Calculated properties

SiO2 on Si(110), Si dangling bond (backed by three Si, a centre of the Pb family) (charge +1; 1.0 Å into the Si from the interface; nearest its centre are Si at 0.0 Å, Si at 2.3 Å and Si at 2.3 Å) in a stack
functional: PBEsol on HSE06 geometries
remark: atoms' shifts narrowly missed their lab check; one small model of the interface
initial-state ΔBE(Si 2p) due to the defect (avg. of 2 atoms, 3.5 Å from defect center): 0.46 eV
defect-induced initial-state Si 2p CLS of a single atom at 3.6 Å from the centre of the defect: 0.43 eV
defect-induced initial-state O 1s CLS of a single atom at 3.7 Å from the centre of the defect: 0.34 eV
defect-induced initial-state O 1s CLS of a single atom at 3.8 Å from the centre of the defect: 0.32 eV
mean initial-state Si 2p core-level shift (CLS) in binding energy due to the defect for 2 atoms at 3.9 Å from its centre (lower in value of 2 inequivalent sets there): 0.32 eV
defect-induced initial-state Si 2p binding-energy shift for one atom 3.9 Å from the defect center (higher-valued of 2 site types at that distance): 0.41 eV